1. β-silicon nitride, substitutional Ti impurity at the Si site (TiSi), charge -1, spin 1/2, about Cs symmetry, nucleus: Si with 4 N at 1.73 to 1.74 Å, 4.58 Å from the atom with the most spin: r2SCAN on HSE06 geometries (remark: the isotropic part lacks core polarization) ²⁹Si a_iso -12.3 MHz, anisotropic part b of the silicon-29 hyperfine interaction (where A∥ = a + 2b) -0.74 MHz
2. diamond cubic silicon, complex of a substitutional Sn impurity and a lattice vacancy (SnSi–VSi), charge 0, spin 1, about D3d symmetry, nucleus: Si with 4 Si at 2.36 to 2.39 Å, 3.92 Å from the atom with the most spin, mean of 6 alike: PBEsol on HSE06 geometries (remark: the ground state is unsure; the isotropic part lacks core polarization) ²⁹Si a_iso -3.57 MHz, anisotropic part b of the silicon-29 hyperfine interaction (where A∥ = a + 2b) -0.82 MHz